First-principles data

The 12 O atoms (those within 4 Å of the defect) at an O vacancy (charge 0; the missing O was bonded to 2 In and 2 Ga; nearest metals Ga at 1.7 Å, In at 1.9 Å, Ga at 2.6 Å, In at 2.7 Å and Ga at 3.6 Å) in In-Ga-Zn oxide (amorphous, 2:3:1 metal atomic ratio) was studied in r2SCAN (remark: not checked against measurements; a learned potential made the glass), where its average initial-state O 1s core-level binding energy shift relative to the same atoms in the defect-free structure equals 0.07 eV. Within r2SCAN, a Ga atom (bonded to 5 O; 3.39 Å from the defect) at an O vacancy (charge 0; the missing O was bonded to 2 In and 1 Ga; nearest metals Ga at 1.5 Å, In at 1.8 Å, In at 2.3 Å, Ga at 3.4 Å and Ga at 3.4 Å) in amorphous oxide of In and Ga in the atomic ratio 1:2 (remark: not checked against measurements; a learned potential made the glass; with the core hole its sign may differ) is found to have an initial-state contribution to the Ga 1s binding energy shift from the average over Ga atoms in the defect-free film of 0.13 eV and a ΔEB(Ga 1s, initial state) with respect to the same site in the defect-free cell of 0.08 eV. interstitial H in amorphous In-Ga-Zn oxide (In:Ga:Zn = 1:3:2) (168-atom sample no. 7, Fermi level at the conduction band minimum, against ½H2) was studied in HISS (remark: a learned potential made the glass; not checked against measurements), where its formation energy of the most favorable site in the +1 charge state equals -0.12 eV. An O atom (bonded to 4 In at 2.13 to 2.39 Å) in In-Ga-Zn oxide (amorphous, 10:1:1 metal atomic ratio) (defect-free, quenched sample 6) was studied in LAK on r²SCAN geometries (remark: such values missed their lab check; a learned potential made the glass), where its ¹⁷O C_Q equals 1.85 MHz. Within RPBE, diffusion of the pair of substitutional Ag and a vacancy on Si sites along the (114)[1-10] symmetric tilt grain boundary in C11b WSi2 (remark: not checked against measurements; may be too low, as the bulk's cell is small) is found to have a segregation energy referenced to the identical defect in bulk WSi2 (negative values favor segregation) of -3.56 eV. Within PBEsol ΔSCF on r²SCAN+rVV10 geometries, a surface O atom (bonded to Si, and to Si of the adsorbate; 0.4 Å below the adsorbate-free surface's top heavy atom) beside the adsorbed product of the step O-SiMe(OMe)2* + H2O → O-SiMe(OH)(OMe)* + MeOH (earlier: SiMe(OMe)3 binds at O-H and loses OMe as MeOH) on amorphous SiO2 bearing 4.1 OH groups per square nanometer (coverage 0.69 per nm²) (remark: its lab check passed, but had no case like this; one small patch, and a learned potential made the glass; the surface is metastable, as it has a lower form; the product may have lower forms) is found to have an O 1s binding energy (referenced to the vacuum level of the adsorbate-free surface, calibrated to one measured line) of 537.94 eV and an O 1s binding energy shift relative to the substrate peak of -0.22 eV. The band of the Si-H stretch of SiH3 bonded to O (the 3rd highest in wavenumber of 3 such; one mode per cell) at the reacting site before the step O-H* + O-SiH3* → (O)2SiH2* + H2 (earlier: SiH3(NiPr2) binds at O-H and loses NiPr2 as HNiPr2) on amorphous InGaZnO4 slab bearing 6.9 OH per square nanometer of surface (1.2 nm² cell) was studied in r²SCAN+rVV10 (remark: not checked against measurements; one small patch, and a learned potential made the glass), where its infrared intensity I⊥ (per cell, field perpendicular to the surface plane) equals 1.9 km/mol. Within LAK on r²SCAN geometries, an O atom (bonded to 4 In; 3.13 Å from the defect) at an O vacancy holding one H (charge +1; as H on metal; the missing O was bonded to 3 In; nearest metals In at 1.7 Å, In at 2.0 Å, In at 3.3 Å, Zn at 3.5 Å and In at 3.6 Å) in amorphous oxide of In and Zn in the atomic ratio 2:1 (remark: such values missed their lab check; a learned potential made the glass; includes a lasting rearrangement of the glass) is found to have a ¹⁷O C_Q of 2.10 MHz.